DFT results

crystal	case	theory	remark	enthalpy at 298 K relative to the separated reactants [kJ/mol]
the reactant complex of the gas-phase oxidative addition Rh(Me-amd)(CO)2 + Cl2 → Rh(Me-amd)Cl2(CO)2	singlet; Me-amd: N,N'-dimethylacetamidinate	PW6B95-D3(BJ)//ωB97X-D3(BJ)	not checked against measurements	-35.5
product complex of the gas-phase abstraction Ru(cod)(CO)3 + O → Ru(cyclo[CH2CH2CHCHCH2CHCHCH])(CO)3 + OH	triplet; cod: 1,5-cyclooctadiene	ωB97M-V//ωB97X-D3(BJ)	not checked against measurements	-201.3
reactant complex of the gas-phase protolysis Cu(dmap)2 + HCOOH → Cu(HCOO)(dmap) + Hdmap	doublet; Hdmap: 1-dimethylamino-2-propanol, dmap: 1-dimethylamino-2-propoxide	PW6B95-D3(BJ)//ωB97X-D3(BJ)	not checked against measurements	-64.7
the reactant complex of the gas-phase abstraction NbH3Cp2 + CH3 → NbH2Cp2 + CH4	doublet	ωB97M-V//ωB97X-D3(BJ)	not checked against measurements	-5.9
post-reaction complex of the ligand exchange Al(C₂H₅)₂Cl + Zn(C₂H₅)₂ → Al(C₂H₅)₃ + Zn(C₂H₅)Cl in the gas phase	spin-zero state	r2SCAN-D4//ωB97X-D3(BJ)	not checked against measurements	-69.2
entrance-channel complex of the gas-phase AlH(CH₃)₂ + CH₃SH → AlH(CH₃S)(CH₃) + CH₄ protolysis	spin-zero state	ωB97M-V//ωB97X-D3(BJ)	not checked against measurements	-59.3
the product complex of the gas-phase protolysis MgCp2 + HCOOH → Mg(HCOO)Cp + CpH	singlet	PW6B95-D3(BJ)//ωB97X-D3(BJ)	not checked against measurements	-97.6
product complex of the gas-phase protolysis Ni(Me-amd)2 + HCOOH → Ni(Me-amd)(HCOO) + HMe-amd	singlet; HMe-amd: N,N'-dimethylacetamidine, Me-amd: N,N'-dimethylacetamidinate	PBE0-D3(BJ)//ωB97X-D3(BJ)	not checked against measurements	-116.7
reactant complex of the gas-phase oxidative addition Ru(cod)(CO)2 + HCl → RuH(cod)Cl(CO)2	singlet; cod: 1,5-cyclooctadiene	ωB97M-V//ωB97X-D3(BJ)	not checked against measurements	-31.3
reactant complex of the gas-phase reaction Mo((CH3)3CN)2(N(CH3)2)2 + SiH3OH → Mo((CH3)3CN)2(N(CH3)2)(OSiH3) + HN(CH3)2	singlet; second reactant: a molecular model of a lone silanol, in its smallest model; surface modeled: silica	ωB97M-V//ωB97X-D3(BJ)	not checked against measurements	-36.5
product complex of the gas-phase protolysis Ni(CH2CHCH2)Cp + CH3CH(CH3)OH → Ni(CH3CH(CH3)O)Cp + CH3CHCH2	spin-zero state	PBE0-D3(BJ)//ωB97X-D3(BJ)	not checked against measurements	-2.2
gas-phase MoH₃Cl···AlH₃ adduct formed prior to ligand exchange to MoH₄ and AlH₂Cl	2S+1 = 3	r2SCAN-D4//ωB97X-D3(BJ)	not checked against measurements	-169.4
post-reaction complex of the ligand exchange Ti(CH₃)Br₃ + Al(CH₃)₃ → Ti(CH₃)₂Br₂ + Al(CH₃)₂Br in the gas phase	spin-zero state	ωB97M-V//ωB97X-D3(BJ)	not checked against measurements	-66.8
the product complex of the gas-phase abstraction Al(CH3CH(CH3)O)(CH3)2 + O → Al(CH3CH(CH3)O)(CH2)(CH3) + OH	triplet	ωB97M-V//ωB97X-D3(BJ)	not checked against measurements	-220.3
reactant complex of the gas-phase reaction Ru(acac)2(CO) + SiH3NHSiH3 → RuH(N(SiH3)2)(acac)2(CO)	singlet; second reactant: a molecular model of an imide bridge; surface modeled: silicon nitride; acac: acetylacetonate	PW6B95-D3(BJ)//ωB97X-D3(BJ)	not checked against measurements	-93.0
reactant complex of the gas-phase ligand exchange SiH2(CH3)(N(CH3)2) + Al(CH3)3 → SiH(CH3)2(N(CH3)2) + AlH(CH3)2	spin-zero state	PW6B95-D3(BJ)//ωB97X-D3(BJ)	not checked against measurements	-98.2